DFT results

single Cu adatom on Cu(110) with 3% in-plane biaxial tension; transition-state theory on PBEsol with r2SCAN+rVV10's prefactor (remark: not checked against measurements; the prefactor is assumed, and may be tenfold off); exchange rate per path with a surface atom at 25 °C: 320000 s⁻¹; exchange rate per path with a surface atom at 100 °C: 7.5e+06 s⁻¹; exchange rate per path with a surface atom at 250 °C: 2.8e+08 s⁻¹; exchange rate per path with a surface atom at 400 °C: 2.1e+09 s⁻¹